NbNi$_{2}$ in I4/mmm, tetragonal | GGA-PBEsol | formation enthalpy -0.3 eV atom⁻¹
Sc$_{2}$TiB$_{6}$ in P6/mmm, hexagonal | r²SCAN+rVV10 | formation enthalpy -1.0 eV atom⁻¹
CaS$_{2}$ in Immm, orthorhombic | LDA | formation enthalpy -1.5 eV atom⁻¹
CdHg$_{3}$ZnS$_{5}$ in R3m, rhombohedral | MS1 | formation enthalpy -0.3 eV atom⁻¹
Pt5Ga in Cmmm | GGA-PBEsol | formation enthalpy -0.3 eV atom⁻¹
Ca$_{2}$CuO$_{2}$I in R$\bar{3}$m, rhombohedral | r²SCAN | formation enthalpy -2.2 eV atom⁻¹
Cd$_{2}$CuInSe$_{4}$ in Cm, monoclinic | HSE | formation enthalpy -0.7 eV atom⁻¹
AlGaPN in I$\bar{4}$m2, tetragonal | HSE | formation enthalpy 0.1 eV atom⁻¹